LaY4Te6 [Cmcm, No. 63] | r2SCAN+rVV10, from the Fermi surface | mean plasma frequency 2.76 eV
PdAlSi [F-43m, No. 216] | r²SCAN | density 5.53 g/cm³ | energy above competing phases 120 meV/atom | cohesive energy 4.62 eV/atom | states at Fermi level 0.32 per eV per atom
Mg4B6O13 [I-43m] | r²SCAN | mean linear thermal expansion at 300 K in the full quasi-harmonic approximation by r2SCAN 3.1 10⁻⁶/K | share of the positive part of the expansion at 300 K that modes with a negative Grüneisen parameter cancel, by r2SCAN 12 % | thermoelastic relaxation strength at 300 K by r2SCAN 1.87 parts per thousand
V2O [P42/mnm, No. 136] | r²SCAN | density 5.82 g/cm³ | energy above competing phases 167 meV/atom | cohesive energy 5.43 eV/atom | states at Fermi level 0.27 per eV per atom
Ba5Sn6O15 [P-3m1] | r2SCAN+rVV10 with independent particles and HSE06's gap | spread of the onset of absorption between polarisations 0.34 eV | electronic permittivity by independent particles 4.25 | limiting solar efficiency of a film 500 nm thick 9.1 % | absorption coefficient at 589 nm 0.00 per μm
tetragonal GeP [I4mm, No. 107] | r²SCAN | root-mean-square Fermi velocity 15.11 10⁵ m/s | plasma frequency along a 9.81 eV | plasma frequency along b 9.81 eV | plasma frequency along c 3.12 eV
YZr3MoTc7 [P3m1, No. 156], spin-orbit: if heavy | r2SCAN with the coupling to phonons | Sommerfeld coefficient γ in r2SCAN, with any correction for spin-orbit coupling 64.82 mJ/(mol K²)
RaAu [Pnma, No. 62] | linear response in r2SCAN | electron-phonon coupling λ in r2SCAN 0.29
Cs4Cd2GeSiTe8 [Cc, No. 9], (11-1)-oriented surface | r2SCAN+rVV10 | surface energy 0.26 J/m2
Y2BiS [R-3m, No. 166] | r²SCAN | bulk modulus 74 GPa
Ca5Ga6O14 [Cmc21, No. 36], (110)-oriented surface | r²SCAN | surface energy 1.07 J/m2
MnCl2 [Fd-3m, No. 227], (311)-oriented surface | r2SCAN+U+rVV10 | surface energy 0.40 J/m2
WMoAl2B2 [Amm2], (001) surface | r²SCAN | surface energy 2.05 J/m2
Cs2PbF6 [P-3m1, No. 164] | r2SCAN0 | electronic permittivity 2.22 | lowest optical vibration at Γ 57 cm⁻¹ | highest vibration at Γ, with the longitudinal shift 539 cm⁻¹
CaAs2O6 [P63/mcm], temperature: 300 | r²SCAN | lattice thermal conductivity in its best direction at 300 K by the Boltzmann equation in r2SCAN 24.03 W/(m K) | mean lattice thermal conductivity with one isotope of each element at 300 K by the Boltzmann equation in r2SCAN 18.93 W/(m K) | share of the heat-carrying phonons' scattering that is by four-phonon collisions at 300 K by the Boltzmann equation in r2SCAN 3.0 % | free path beyond which half of the heat is carried at 300 K by the Boltzmann equation in r2SCAN 53.4 nm | lattice thermal conductivity along a at 300 K by the Boltzmann equation in r2SCAN 24.03 W/(m K) | lattice thermal conductivity along b at 300 K by the Boltzmann equation in r2SCAN 24.03 W/(m K)
Sc3AsSe2 [Immm, No. 71] | anisotropic Eliashberg theory in r2SCAN | superconducting temperature by anisotropic Eliashberg theory in r2SCAN, with any correction for spin-orbit coupling 0.2 K